Calculations on the tin-hydrogen pair (Sn$_{\mathrm{Hf}}$–H$_{\mathrm{i}}$) in monoclinic hafnium dioxide (net spin 1 μB at charge -2 and 0 μB at charge -3) with HSE06 (remark: one charge is never the lowest (negative U); the pair isn't bound at some charges; the host also self-traps holes; such barriers missed their lab check, and real ones can be far lower) yield a Marcus capture barrier (hole capture at charge -3) of 2.06 eV. Calculations on SiH$_2$I$_2$* → SiH$_2$I* + I* on Ni/Si-terminated NiSi(111) with 2.6 preadsorbed PF$_3$ per nm² (1.16 nm² cell) with optB88-vdW//rev-vdW-DF2 (remark: the same calculation in rev-vdW-DF2 missed its lab check on clean surfaces' barriers; the layer rearranges into a higher form than its reference, and a lower one may exist; any barrier to entering the layer is left out) yield an energy of the transition state relative to the gas-phase reactant of -0.06 eV. Calculations on interstitial H at the Σ9 (221)[1-10] symmetric tilt grain boundary in diamond-cubic Si (charge 0, one solute atom per 1.33 nm²) with PBEsol (remark: not checked against measurements) yield a segregation energy from an interstitial site in bulk Si (negative if bound) (most stable site) of -0.19 eV. Calculations on the reaction O-SiH(OH)2* + H2O → O-Si(OH)3* + H2 (co-reactant's ligand exchange; following O-H* + SiH(NMe2)3 → O-SiH(NMe2)2* + HNMe2 and then O-SiH(NMe2)2* + H2O → O-SiH(NMe2)(OH)* + HNMe2 and then O-SiH(NMe2)(OH)* + H2O → O-SiH(OH)2* + HNMe2; the grafted Si is bonded to one O of the surface) on α-cristobalite SiO2(101) with 4.9 single silanols per nm² (1.63 nm² cell) with transition-state theory on HSE06-D3(BJ)//r2SCAN+rVV10 with a ωB97M-V cluster correction (remark: r2SCAN+rVV10 missed its lab check on barriers; a higher saddle may lie on the way) yield a log10 of the rate of crossing the barrier in s⁻¹ (from the gas at 1 Torr, per free site, 100 °C) of -14.3, a log10 of the rate of crossing the barrier in s⁻¹ (from the gas at 1 Torr, per free site, 200 °C) of -10.9, a log10 of the rate of crossing the barrier in s⁻¹ (from the gas at 1 Torr, per free site, 300 °C) of -8.6, a log10 of the rate of crossing the barrier in s⁻¹ (from the gas at 1 Torr, per free site, 400 °C) of -7.0, a log10 of the rate constant of crossing the barrier in s⁻¹ (from the adsorbed state, 100 °C) of -12.6 and a log10 of the rate constant of crossing the barrier in s⁻¹ (from the adsorbed state, 200 °C) of -7.3. Calculations on the band of the bend of SiH bonded to three Si (mixed with the bend of SiH bonded to Ge and two Si; 2 modes per cell) at the reacting site before the step H* + H* → H2(g) (at the two atoms of one dimer (Si-H and Si-H)) on otherwise clean Si0.75Ge0.25(001)-2×1 (2.4 nm² cell) with rev-vdW-DF2 yield a harmonic wavenumber (intensity-weighted mean) of 600 cm-1. Calculations on gaseous iBu (name: isobutyl radical) with G0W0@ωB97X-D3(BJ)//ωB97X-D3(BJ) (remark: not checked against measurements) yield a binding energy of occupied level 1 (counted from the highest, with levels of like energy grouped) of 8.5 eV, a binding energy of occupied level 2 (counted from the highest, with levels of like energy grouped) of 12.1 eV, a binding energy of occupied level 3 (counted from the highest, with levels of like energy grouped) of 12.3 eV, a binding energy of occupied level 4 (counted from the highest, with levels of like energy grouped) of 12.5 eV, a binding energy of occupied level 5 (counted from the highest, with levels of like energy grouped) of 13.4 eV and a binding energy of occupied level 6 (counted from the highest, with levels of like energy grouped) of 13.9 eV. With harmonic transition-state theory on RPBE//rev-vdW-DF2, we obtain for the reaction SiHCH3* → CH3* + SiH* on Co/Si-terminated CoSi2(110) a log10 of the forward rate constant in s⁻¹ (200 °C) of 2.0, a log10 of the forward rate constant in s⁻¹ (300 °C) of 3.9, a log10 of the forward rate constant in s⁻¹ (400 °C) of 5.2 and a log10 of the backward rate constant in s⁻¹ (300 °C, per site at unit coverages) of 4.2. With r2SCAN, we obtain for an O atom (bonded to 3 Ga; 3.01 Å from the defect) (the lower in coupling of 2 such) at an O vacancy holding one H (charge -1; as H on metal; the missing O was bonded to 3 Ga; nearest metals Ga at 1.7 Å, Ga at 1.7 Å, Ga at 2.0 Å, Ga at 3.3 Å and Ga at 3.3 Å) in Ga$_2$O$_3$ in the amorphous phase (remark: such values missed their lab check; a learned potential made the glass; metals trap two of the electrons) a quadrupole coupling C_Q of ¹⁷O of 5.74 MHz and a field-gradient asymmetry η of 0.26.